{"compound": "monoclinic Ge5Si2C9", "space_group": "Pm, No. 6", "system": "Li(Si) (next to 1 C), with 12.5% lithium", "method": "vdW-DF", "density of electronic states g(E) within roughly 0.4 eV on either side of the Fermi level [states/eV per atom]": 0.153}
{"compound": "tetragonal GaCaBa", "space_group": "P4/nmm, No. 129", "method": "DFT (PBEsol)", "density of electronic states g(E) within roughly 0.4 eV on either side of the Fermi level [states/eV per atom]": 1.258}
{"compound": "triclinic Zr2HfS3Te3", "space_group": "P1, No. 1", "system": "Cl(S) (next to 2 Hf and 1 Zr), substitution level 1/12", "method": "r2SCAN+D3(BJ)", "density of electronic states g(E) within roughly 0.4 eV on either side of the Fermi level [states/eV per atom]": 0.240}
{"compound": "hexagonal Al2Ni3Ca", "space_group": "P6/mmm, No. 191", "system": "neutral V(Ni), 36-atom simulation cell", "method": "DFT-LDA", "density of electronic states g(E) within roughly 0.4 eV on either side of the Fermi level [states/eV per atom]": 0.473}
{"compound": "trigonal Al9PtMoW", "space_group": "P312, No. 149", "system": "neutral V(Al) (site 3 of 4), 36-atom simulation cell", "method": "WC", "density of electronic states g(E) within roughly 0.4 eV on either side of the Fermi level [states/eV per atom]": 0.470}
{"compound": "tetragonal ZnSr4", "space_group": "I4/mmm, No. 139", "method": "DFT-LDA", "density of electronic states g(E) within roughly 0.4 eV on either side of the Fermi level [states/eV per atom]": 1.113}
{"compound": "cubic Ag5La", "space_group": "F-43m, No. 216", "system": "neutral La(Ag) (16-fold site), 24-atom simulation cell", "method": "r2SCAN+D4", "density of electronic states g(E) within roughly 0.4 eV on either side of the Fermi level [states/eV per atom]": 0.552}
{"compound": "tetragonal CoLa2MgC", "space_group": "P4/mmm, No. 123", "system": "Si(C), substitution level 1/6", "method": "r2SCAN+rVV10", "density of electronic states g(E) within roughly 0.4 eV on either side of the Fermi level [states/eV per atom]": 0.661}
{"compound": "orthorhombic AgIrMo5Ti", "space_group": "Pmm2, No. 25", "system": "Au(Ag), substitution level 1/4", "method": "vdW-DF-cx", "density of electronic states g(E) within roughly 0.4 eV on either side of the Fermi level [states/eV per atom]": 0.995}
{"compound": "tetragonal In5CoLa", "space_group": "P4/mmm, No. 123", "method": "r2SCAN+rVV10", "density of electronic states g(E) within roughly 0.4 eV on either side of the Fermi level [states/eV per atom]": 0.442}
{"compound": "tetragonal AlCuCoTa", "space_group": "P4mm, No. 99", "method": "r2SCAN+rVV10", "density of electronic states g(E) within roughly 0.4 eV on either side of the Fermi level [states/eV per atom]": 0.586}
{"compound": "tetragonal Ga4CuAg", "space_group": "P4/mmm, No. 123", "system": "Zn(Ag), substitution level 1/4", "method": "hybrid DFT (HSE06)", "density of electronic states g(E) within roughly 0.4 eV on either side of the Fermi level [states/eV per atom]": 0.252}